DFT results

Formula  Space group  Theory  ρ<sub>calc</sub> [g/cm^3]  Formation energy ΔE<sub>cp</sub> relative to the most competing phases [meV per atom]  Crystal binding energy relative to isolated atoms [eV per atom]  Density of states at the Fermi level [per eV per atom]
CeMnFeB<sub>6</sub>  C2/m  r2SCAN  6.36  5  5.98  0.25